Relaxed structures from a DFT study of the reaction SiHCl2* → SiHCl* + Cl* (decomposition of an adsorbed fragment; the group's Cl moves to a surface Si atom that is three or more bonds from its site, and its Si atom bonds to a surface Si atom that is two bonds from its site) at the two atoms of one dimer (Si-SiHCl2 and Si-H) on otherwise clean Si(001)-2×1

They can include metastable forms and reference structures, such as a clean host or a free molecule. Learned potentials proposed many of the starting structures, and made any amorphous part.

A slab (Cl2H36Si113), relaxed in r2SCAN+rVV10 with the first 64 atoms held:
151
Lattice="15.3748 0 0 0 15.3748 0 0 0 25" pbc="T T F"
H 1.922 0.789 6
H 5.766 0.789 6
H 9.609 0.789 6
H 13.453 0.789 6
H 1.922 3.055 6
H 5.766 3.055 6
H 9.609 3.055 6
H 13.453 3.055 6
H 1.922 4.633 6
H 5.766 4.633 6
H 9.609 4.633 6
H 13.453 4.633 6
H 1.922 6.899 6
H 5.766 6.899 6
H 9.609 6.899 6
H 13.453 6.899 6
H 1.922 8.476 6
H 5.766 8.476 6
H 9.609 8.476 6
H 13.453 8.476 6
H 1.922 10.742 6
H 5.766 10.742 6
H 9.609 10.742 6
H 13.453 10.742 6
H 1.922 12.32 6
H 5.766 12.32 6
H 9.609 12.32 6
H 13.453 12.32 6
H 1.922 14.586 6
H 5.766 14.586 6
H 9.609 14.586 6
H 13.453 14.586 6
Si 1.922 1.922 6.968
Si 5.766 1.922 6.968
Si 9.609 1.922 6.968
Si 13.453 1.922 6.968
Si 1.922 5.766 6.968
Si 5.766 5.766 6.968
Si 9.609 5.766 6.968
Si 13.453 5.766 6.968
Si 1.922 9.609 6.968
Si 5.766 9.609 6.968
Si 9.609 9.609 6.968
Si 13.453 9.609 6.968
Si 1.922 13.453 6.968
Si 5.766 13.453 6.968
Si 9.609 13.453 6.968
Si 13.453 13.453 6.968
Si 0 1.922 8.327
Si 3.844 1.922 8.327
Si 7.687 1.922 8.327
Si 11.531 1.922 8.327
Si 0 5.766 8.327
Si 3.844 5.766 8.327
Si 7.687 5.766 8.327
Si 11.531 5.766 8.327
Si 0 9.609 8.327
Si 3.844 9.609 8.327
Si 7.687 9.609 8.327
Si 11.531 9.609 8.327
Si 0 13.453 8.327
Si 3.844 13.453 8.327
Si 7.687 13.453 8.327
Si 11.531 13.453 8.327
Si 15.317 -0.001 9.681
Si 3.889 3.848 9.69
Si 7.649 3.847 9.688
Si 11.544 3.848 9.707
Si 15.338 3.842 9.695
Si 3.882 7.68 9.674
Si 7.649 7.684 9.682
Si 11.584 7.677 9.658
Si 15.341 7.686 9.667
Si 3.879 11.536 9.67
Si 7.654 11.533 9.668
Si 11.589 11.546 9.671
Si 15.352 11.535 9.69
Si 3.874 15.373 9.701
Si 7.65 15.372 9.702
Si 11.549 15.367 9.698
Si 1.893 0 10.945
Si 1.918 7.687 10.925
Si 9.634 7.66 10.905
Si 9.623 11.563 10.905
Si 1.931 3.848 10.956
Si 9.579 3.87 10.996
Si 1.94 11.526 10.958
Si 9.598 15.353 10.995
Si 13.443 3.833 11.149
Si 5.776 3.853 11.149
Si 5.756 7.664 11.131
Si 13.462 7.684 11.107
Si 5.763 11.542 11.101
Si 13.468 11.552 11.137
Si 13.437 15.369 11.145
Si 5.766 15.372 11.168
Si 9.717 9.612 12.125
Si 1.916 1.919 12.279
Si 9.593 1.924 12.298
Si 1.945 5.781 12.26
Si 9.548 5.81 12.328
Si 1.978 9.592 12.262
Si 9.596 13.415 12.328
Si 1.914 13.455 12.28
Si 13.44 5.774 12.525
Si 5.745 9.618 12.467
Si 13.481 9.607 12.497
Si 5.766 1.933 12.563
Si 13.443 1.91 12.567
Si 5.774 5.764 12.584
Si 5.761 13.428 12.562
Si 13.434 13.46 12.577
Si 7.865 9.605 13.474
Si 0.124 9.573 13.745
Si 11.452 9.614 13.704
Si 0.1 1.8 13.821
Si 11.413 1.814 13.826
Si 3.736 2.027 13.81
Si 7.783 2.028 13.835
Si 3.723 5.698 13.787
Si 0.1 5.811 13.759
Si 11.417 5.829 13.789
Si 3.761 9.669 13.795
Si 3.734 13.344 13.809
Si 11.391 13.489 13.834
Si 0.098 13.572 13.823
Si 7.777 5.778 13.908
Si 7.757 13.328 13.882
Si 1.025 3.812 14.536
Si 1.045 11.566 14.533
Si 10.504 3.832 14.563
Si 2.862 15.373 14.554
Si 8.674 15.369 14.586
Si 3.198 7.682 14.947
Si 0.789 7.695 15
Si 10.773 7.762 14.979
Si 8.376 7.862 14.971
Si 8.456 11.316 14.987
Si 10.848 11.492 14.971
Si 3.234 3.863 15.234
Si 3.256 11.508 15.239
Si 10.892 15.35 15.233
Si 0.636 -0.002 15.28
Si 8.299 3.871 15.251
H 6.106 9.662 16.193
H 0.255 7.701 16.391
H 11.333 7.786 16.361
Si 7.58 9.607 16.411
H 11.378 11.417 16.364
Cl 3.911 7.644 16.901
Cl 7.91 9.595 18.449

A slab (Cl2H34Si113), relaxed in r2SCAN+rVV10 with the first 64 atoms held:
149
Lattice="15.3748 0 0 0 15.3748 0 0 0 25" pbc="T T F"
H 1.922 0.789 6
H 5.766 0.789 6
H 9.609 0.789 6
H 13.453 0.789 6
H 1.922 3.055 6
H 5.766 3.055 6
H 9.609 3.055 6
H 13.453 3.055 6
H 1.922 4.633 6
H 5.766 4.633 6
H 9.609 4.633 6
H 13.453 4.633 6
H 1.922 6.899 6
H 5.766 6.899 6
H 9.609 6.899 6
H 13.453 6.899 6
H 1.922 8.476 6
H 5.766 8.476 6
H 9.609 8.476 6
H 13.453 8.476 6
H 1.922 10.742 6
H 5.766 10.742 6
H 9.609 10.742 6
H 13.453 10.742 6
H 1.922 12.32 6
H 5.766 12.32 6
H 9.609 12.32 6
H 13.453 12.32 6
H 1.922 14.586 6
H 5.766 14.586 6
H 9.609 14.586 6
H 13.453 14.586 6
Si 1.922 1.922 6.968
Si 5.766 1.922 6.968
Si 9.609 1.922 6.968
Si 13.453 1.922 6.968
Si 1.922 5.766 6.968
Si 5.766 5.766 6.968
Si 9.609 5.766 6.968
Si 13.453 5.766 6.968
Si 1.922 9.609 6.968
Si 5.766 9.609 6.968
Si 9.609 9.609 6.968
Si 13.453 9.609 6.968
Si 1.922 13.453 6.968
Si 5.766 13.453 6.968
Si 9.609 13.453 6.968
Si 13.453 13.453 6.968
Si 0 1.922 8.327
Si 3.844 1.922 8.327
Si 7.687 1.922 8.327
Si 11.531 1.922 8.327
Si 0 5.766 8.327
Si 3.844 5.766 8.327
Si 7.687 5.766 8.327
Si 11.531 5.766 8.327
Si 0 9.609 8.327
Si 3.844 9.609 8.327
Si 7.687 9.609 8.327
Si 11.531 9.609 8.327
Si 0 13.453 8.327
Si 3.844 13.453 8.327
Si 7.687 13.453 8.327
Si 11.531 13.453 8.327
Si 15.318 -0.001 9.679
Si 3.889 3.848 9.689
Si 7.648 3.847 9.686
Si 11.543 3.848 9.706
Si 15.339 3.843 9.695
Si 3.875 7.679 9.677
Si 7.644 7.683 9.68
Si 11.581 7.677 9.658
Si 15.341 7.685 9.668
Si 3.883 11.536 9.67
Si 7.659 11.534 9.672
Si 11.589 11.546 9.672
Si 15.355 11.535 9.69
Si 3.877 15.373 9.699
Si 7.65 15.372 9.702
Si 11.547 15.366 9.699
Si 1.897 0.001 10.941
Si 1.912 7.687 10.936
Si 9.628 7.658 10.903
Si 9.629 11.561 10.914
Si 1.932 3.848 10.956
Si 9.578 3.869 10.995
Si 1.944 11.526 10.958
Si 9.597 15.35 10.999
Si 13.443 3.833 11.146
Si 5.776 3.853 11.147
Si 5.751 7.663 11.129
Si 13.46 7.684 11.105
Si 5.767 11.543 11.101
Si 13.469 11.554 11.136
Si 13.438 15.372 11.142
Si 5.767 15.372 11.167
Si 9.715 9.606 12.128
Si 1.916 1.918 12.275
Si 9.59 1.924 12.295
Si 1.946 5.779 12.271
Si 9.544 5.809 12.326
Si 1.98 9.593 12.274
Si 9.599 13.411 12.342
Si 1.918 13.457 12.275
Si 13.433 5.774 12.523
Si 5.743 9.616 12.463
Si 13.478 9.607 12.492
Si 5.764 1.934 12.561
Si 13.444 1.912 12.563
Si 5.774 5.762 12.583
Si 5.762 13.429 12.562
Si 13.442 13.463 12.573
Si 7.859 9.602 13.472
Si 11.456 9.611 13.704
Si 0.102 1.8 13.815
Si 11.413 1.823 13.819
Si 3.734 2.028 13.807
Si 7.781 2.032 13.833
Si 3.729 5.691 13.792
Si 0.085 5.805 13.766
Si 11.413 5.833 13.788
Si 0.111 9.579 13.751
Si 3.768 9.673 13.799
Si 3.736 13.342 13.808
Si 11.41 13.505 13.837
Si 0.105 13.575 13.817
Si 7.776 5.78 13.908
Si 7.755 13.328 13.887
Si 1.02 3.812 14.536
Si 1.04 11.567 14.534
Si 2.862 15.372 14.548
Si 8.669 -0.001 14.583
Si 10.499 3.837 14.558
Si 0.811 7.694 14.945
Si 3.215 7.681 14.944
Si 10.834 11.5 14.917
Si 10.773 7.763 14.983
Si 8.376 7.863 14.971
Si 8.459 11.315 14.983
Si 3.231 3.859 15.239
Si 3.253 11.51 15.241
Si 10.888 15.364 15.224
Si 0.637 0 15.279
Si 8.295 3.873 15.252
H 6.11 9.671 16.181
H 11.332 7.78 16.365
Si 7.582 9.609 16.409
Cl 3.927 7.643 16.897
Cl 7.898 9.596 18.448

A slab (Cl2H34Si113), relaxed in r2SCAN+rVV10 with the first 64 atoms held:
149
Lattice="15.3748 0 0 0 15.3748 0 0 0 25" pbc="T T F"
H 1.922 0.789 6
H 5.766 0.789 6
H 9.609 0.789 6
H 13.453 0.789 6
H 1.922 3.055 6
H 5.766 3.055 6
H 9.609 3.055 6
H 13.453 3.055 6
H 1.922 4.633 6
H 5.766 4.633 6
H 9.609 4.633 6
H 13.453 4.633 6
H 1.922 6.899 6
H 5.766 6.899 6
H 9.609 6.899 6
H 13.453 6.899 6
H 1.922 8.476 6
H 5.766 8.476 6
H 9.609 8.476 6
H 13.453 8.476 6
H 1.922 10.742 6
H 5.766 10.742 6
H 9.609 10.742 6
H 13.453 10.742 6
H 1.922 12.32 6
H 5.766 12.32 6
H 9.609 12.32 6
H 13.453 12.32 6
H 1.922 14.586 6
H 5.766 14.586 6
H 9.609 14.586 6
H 13.453 14.586 6
Si 1.922 1.922 6.968
Si 5.766 1.922 6.968
Si 9.609 1.922 6.968
Si 13.453 1.922 6.968
Si 1.922 5.766 6.968
Si 5.766 5.766 6.968
Si 9.609 5.766 6.968
Si 13.453 5.766 6.968
Si 1.922 9.609 6.968
Si 5.766 9.609 6.968
Si 9.609 9.609 6.968
Si 13.453 9.609 6.968
Si 1.922 13.453 6.968
Si 5.766 13.453 6.968
Si 9.609 13.453 6.968
Si 13.453 13.453 6.968
Si 0 1.922 8.327
Si 3.844 1.922 8.327
Si 7.687 1.922 8.327
Si 11.531 1.922 8.327
Si 0 5.766 8.327
Si 3.844 5.766 8.327
Si 7.687 5.766 8.327
Si 11.531 5.766 8.327
Si 0 9.609 8.327
Si 3.844 9.609 8.327
Si 7.687 9.609 8.327
Si 11.531 9.609 8.327
Si 0 13.453 8.327
Si 3.844 13.453 8.327
Si 7.687 13.453 8.327
Si 11.531 13.453 8.327
Si 15.308 0.002 9.68
Si 3.907 3.846 9.69
Si 7.669 3.846 9.696
Si 15.347 3.845 9.691
Si 11.567 3.852 9.706
Si 3.858 7.681 9.678
Si 7.633 7.686 9.677
Si 11.572 7.674 9.666
Si 15.324 7.683 9.675
Si 3.899 11.539 9.672
Si 7.663 11.535 9.674
Si 11.605 11.543 9.666
Si 15.365 11.535 9.68
Si 3.869 15.372 9.696
Si 7.629 15.37 9.698
Si 11.526 15.368 9.702
Si 1.889 0.005 10.938
Si 1.947 3.847 10.942
Si 1.897 7.689 10.941
Si 9.609 7.653 10.902
Si 1.954 11.537 10.942
Si 9.646 11.559 10.899
Si 9.611 3.863 10.999
Si 9.565 15.344 11
Si 13.418 0.007 11.137
Si 5.736 7.674 11.122
Si 13.444 7.672 11.125
Si 13.488 11.538 11.125
Si 5.777 11.551 11.121
Si 5.797 3.848 11.159
Si 13.465 3.848 11.155
Si 5.748 15.363 11.169
Si 9.703 9.608 12.115
Si 1.915 1.925 12.267
Si 9.592 1.915 12.301
Si 1.916 5.768 12.27
Si 9.594 5.803 12.332
Si 1.941 9.613 12.266
Si 9.542 13.399 12.333
Si 1.911 13.461 12.267
Si 5.741 9.612 12.475
Si 13.5 9.604 12.502
Si 13.457 13.457 12.535
Si 5.761 1.922 12.568
Si 13.443 1.921 12.561
Si 5.761 5.779 12.573
Si 13.438 5.77 12.567
Si 5.773 13.436 12.593
Si 7.863 9.614 13.485
Si 11.458 9.593 13.677
Si 0.102 1.818 13.806
Si 7.782 1.816 13.839
Si 3.726 2.032 13.809
Si 11.415 2.021 13.828
Si 3.727 5.662 13.807
Si 11.399 5.733 13.826
Si 0.101 5.88 13.806
Si 0.122 9.498 13.789
Si 3.755 9.722 13.803
Si 3.722 13.349 13.804
Si 11.424 13.402 13.781
Si 0.097 13.572 13.804
Si 7.761 5.88 13.897
Si 7.777 13.431 13.927
Si 2.842 0.002 14.544
Si 0.984 3.85 14.539
Si 2.86 7.698 14.54
Si 0.976 11.537 14.519
Si 10.49 0.011 14.569
Si 8.689 3.842 14.591
Si 10.777 11.451 14.936
Si 10.857 7.73 14.962
Si 8.463 7.909 14.986
Si 8.376 11.336 14.991
Si 10.909 3.869 15.226
Si 3.191 11.534 15.248
Si 0.617 0.006 15.269
Si 3.208 3.847 15.268
Si 0.633 7.695 15.264
Si 8.285 15.347 15.261
H 11.389 7.811 16.353
Si 7.838 9.592 16.587
Cl 5.789 9.51 16.9
Cl 11.57 11.394 16.863
H 8.451 9.604 17.944

A slab (Cl2H34Si113), relaxed in r2SCAN+rVV10 with the first 64 atoms held:
149
Lattice="15.3748 0 0 0 15.3748 0 0 0 25" pbc="T T F"
H 1.922 0.789 6
H 5.766 0.789 6
H 9.609 0.789 6
H 13.453 0.789 6
H 1.922 3.055 6
H 5.766 3.055 6
H 9.609 3.055 6
H 13.453 3.055 6
H 1.922 4.633 6
H 5.766 4.633 6
H 9.609 4.633 6
H 13.453 4.633 6
H 1.922 6.899 6
H 5.766 6.899 6
H 9.609 6.899 6
H 13.453 6.899 6
H 1.922 8.476 6
H 5.766 8.476 6
H 9.609 8.476 6
H 13.453 8.476 6
H 1.922 10.742 6
H 5.766 10.742 6
H 9.609 10.742 6
H 13.453 10.742 6
H 1.922 12.32 6
H 5.766 12.32 6
H 9.609 12.32 6
H 13.453 12.32 6
H 1.922 14.586 6
H 5.766 14.586 6
H 9.609 14.586 6
H 13.453 14.586 6
Si 1.922 1.922 6.968
Si 5.766 1.922 6.968
Si 9.609 1.922 6.968
Si 13.453 1.922 6.968
Si 1.922 5.766 6.968
Si 5.766 5.766 6.968
Si 9.609 5.766 6.968
Si 13.453 5.766 6.968
Si 1.922 9.609 6.968
Si 5.766 9.609 6.968
Si 9.609 9.609 6.968
Si 13.453 9.609 6.968
Si 1.922 13.453 6.968
Si 5.766 13.453 6.968
Si 9.609 13.453 6.968
Si 13.453 13.453 6.968
Si 0 1.922 8.327
Si 3.844 1.922 8.327
Si 7.687 1.922 8.327
Si 11.531 1.922 8.327
Si 0 5.766 8.327
Si 3.844 5.766 8.327
Si 7.687 5.766 8.327
Si 11.531 5.766 8.327
Si 0 9.609 8.327
Si 3.844 9.609 8.327
Si 7.687 9.609 8.327
Si 11.531 9.609 8.327
Si 0 13.453 8.327
Si 3.844 13.453 8.327
Si 7.687 13.453 8.327
Si 11.531 13.453 8.327
Si 15.309 0.001 9.682
Si 3.906 3.846 9.688
Si 7.67 3.846 9.695
Si 15.345 3.845 9.692
Si 11.568 3.852 9.705
Si 3.857 7.681 9.677
Si 7.635 7.686 9.677
Si 11.573 7.675 9.668
Si 15.323 7.684 9.677
Si 3.898 11.539 9.67
Si 7.665 11.534 9.674
Si 11.605 11.542 9.667
Si 15.364 11.534 9.682
Si 3.867 15.372 9.695
Si 7.631 15.37 9.697
Si 11.529 15.368 9.702
Si 1.889 0.002 10.941
Si 1.945 3.844 10.94
Si 1.897 7.688 10.942
Si 9.609 7.656 10.906
Si 1.955 11.534 10.941
Si 9.646 11.557 10.903
Si 9.612 3.864 10.997
Si 9.567 15.347 10.996
Si 13.421 0.005 11.141
Si 5.736 7.673 11.117
Si 13.444 7.674 11.13
Si 13.486 11.536 11.129
Si 5.777 11.554 11.115
Si 5.795 3.846 11.155
Si 13.463 3.85 11.157
Si 5.748 15.366 11.165
Si 9.71 9.608 12.127
Si 1.915 1.924 12.268
Si 9.592 1.917 12.299
Si 1.913 5.765 12.268
Si 9.595 5.804 12.331
Si 1.943 9.612 12.267
Si 9.546 13.404 12.327
Si 1.915 13.456 12.269
Si 5.741 9.614 12.465
Si 13.5 9.605 12.512
Si 13.46 13.455 12.541
Si 5.761 1.923 12.566
Si 13.441 1.921 12.563
Si 5.758 5.777 12.566
Si 13.432 5.773 12.572
Si 5.772 13.439 12.585
Si 7.858 9.62 13.481
Si 11.457 9.594 13.695
Si 0.101 1.817 13.806
Si 7.782 1.821 13.835
Si 3.727 2.03 13.807
Si 11.413 2.024 13.829
Si 3.726 5.656 13.803
Si 11.392 5.74 13.834
Si 0.1 5.878 13.806
Si 0.127 9.502 13.795
Si 3.763 9.719 13.801
Si 3.728 13.344 13.804
Si 11.423 13.404 13.782
Si 0.104 13.561 13.81
Si 7.755 5.884 13.886
Si 7.775 13.44 13.911
Si 2.844 -0.001 14.541
Si 0.984 3.848 14.541
Si 2.863 7.694 14.533
Si 0.995 11.532 14.54
Si 10.489 0.014 14.568
Si 8.685 3.848 14.59
Si 10.774 11.458 14.946
Si 10.84 7.732 14.979
Si 8.446 7.905 14.987
Si 8.377 11.36 14.976
Si 10.904 3.871 15.228
Si 0.621 0.003 15.267
Si 3.208 3.844 15.267
Si 0.64 7.693 15.261
Si 3.223 11.529 15.263
Si 8.282 15.35 15.256
H 6.125 9.597 16.26
H 11.368 7.807 16.371
Si 7.608 9.617 16.435
Cl 11.565 11.412 16.868
Cl 7.994 9.617 18.46
